Simulation summary

Task: estimate the PBEsol+D3 result for Ca₃NF₃ (space group P2₁/m) (remark: doubtful).
Answer: hole eff. mass (directional harmonic avg.) 1.590 m0

Q: What does BEEF-vdW give for Li2MgZnAs2 (space group P-4m2)?
A: The hole eff. mass (directional harmonic avg.) is 0.195 m0.

Q: What does optB88-vdW give for CaWSeO₃ (space group P1) (remark: doubtful)?
A: The hole eff. mass (directional harmonic avg.) is 0.982 m0.

Q: What does TASK give for RbCsMgBr₃Cl (space group Imm2) (remark: doubtful)?
A: The hole eff. mass (directional harmonic avg.) is 2.955 m0.

Task: estimate the TASK result for Cs₃AuO (space group Pm3̄m).
Answer: hole eff. mass (directional harmonic avg.) 1.077 m0

Task: estimate the r2SCAN result for Na₃NbSe₄ (space group I4̄3m).
Answer: hole eff. mass (directional harmonic avg.) 0.673 m0

Task: estimate the PBEsol result for Au2HgGeTeSSe2 (space group P1).
Answer: hole eff. mass (directional harmonic avg.) 0.266 m0

Q: What does r2SCAN give for Zn₄Bi₂IBr (space group I4̄) (remark: doubtful)?
A: The hole eff. mass (directional harmonic avg.) is 0.162 m0.

Task: estimate the r2SCAN result for Cs₅H₄F (space group R3̄m).
Answer: hole eff. mass (directional harmonic avg.) 1.217 m0

Task: estimate the r2SCAN result for Sr₃PN (space group Cm).
Answer: hole eff. mass (directional harmonic avg.) 1.059 m0 and Γ-point frequency of the computational cell's topmost phonon branch 380.2 cm⁻¹

Q: What does r2SCAN+D3(BJ)-ATM give for SrCl₄ (space group P1̄)?
A: The hole eff. mass (directional harmonic avg.) is 1.636 m0.

Task: estimate the r2SCAN+D3(BJ)-ATM result for Li2TlRhO4 (space group P2/m).
Answer: hole eff. mass (directional harmonic avg.) 1.381 m0

Task: estimate the PBEsol result for RbVCl₆ (space group F4̄3m) (remark: doubtful).
Answer: hole eff. mass (directional harmonic avg.) 1.688 m0

Q: What does MS1 give for K₂VCl₃F (space group Immm) (remark: not the ground state)?
A: The hole eff. mass (directional harmonic avg.) is 2.472 m0 and the highest spin moment of any atom is 2.666 μB.

Task: estimate the r2SCAN result for Cs₂PbMnBr₆ (space group P3̄m1) (remark: doubtful).
Answer: hole eff. mass (directional harmonic avg.) 2.006 m0

Task: estimate the WC result for SrTiN2 (space group I-42d).
Answer: hole eff. mass (directional harmonic avg.) 1.236 m0

Task: estimate the r2SCAN result for CsRb2InBr3Cl (space group Pm) (remark: doubtful).
Answer: hole eff. mass (directional harmonic avg.) 2.453 m0

Task: estimate the LDA result for Mg₂TiGeO₆ (space group R3).
Answer: hole eff. mass (directional harmonic avg.) 1.556 m0

Task: estimate the PBEsol result for KNaSbH (space group P3m1).
Answer: hole eff. mass (directional harmonic avg.) 0.662 m0, modulus of rigidity (Hill average) 7.06 GPa, modulus of elasticity (Hill average) 18.32 GPa, elastic tensor component C11 36.38 GPa and elastic tensor component C12 14.03 GPa

Q: What does r2SCAN give for LiZrNO (space group Pmmn) (remark: doubtful)?
A: The hole eff. mass (directional harmonic avg.) is 0.460 m0.

Q: What does r2SCAN give for BaCaTiSnO₆ (space group F4̄3m) (remark: doubtful)?
A: The hole eff. mass (directional harmonic avg.) is 1.137 m0.

Task: estimate the HSEsol result for Al₆P₃As₂Sb (space group Pmm2) (remark: doubtful).
Answer: hole eff. mass (directional harmonic avg.) 0.394 m0

Q: What does r2SCAN give for Li₂AuBr (space group Fm3̄m)?
A: The hole eff. mass (directional harmonic avg.) is 0.210 m0, the elastic tensor component C11 is 82.43 GPa, the elastic tensor component C12 is 2.91 GPa and the elastic tensor component C44 is -4.63 GPa.

Q: What does r2SCAN-L give for NaTlSe₂ (space group R3m) (remark: doubtful: the gap is so narrow that the bands may be inverted)?
A: The hole eff. mass (directional harmonic avg.) is 0.656 m0.